Q: What does r²SCAN+rVV10 give for Ba$_3$Y$_3$ScTe$_8$ (R$\bar{3}$m, rhombohedral)?
A: The resistivity–mean free path product along the worst axis is 40.3 ×10⁻¹⁶ Ω m².

Task: estimate the DFT (r2SCAN) result for LaTiRh$_2$Al (I$\bar{4}$m2, tetragonal).
Answer: resistivity–mean free path product along the worst axis 23.1 ×10⁻¹⁶ Ω m²

Task: estimate the r²SCAN+U result for CrReO4 (C2/m).
Answer: resistivity–mean free path product along the worst axis 321 ×10⁻¹⁶ Ω m²

Task: estimate the DFT (r2SCAN) result for YGa2Sn (P4/mmm).
Answer: resistivity–mean free path product along the worst axis 11.1 ×10⁻¹⁶ Ω m²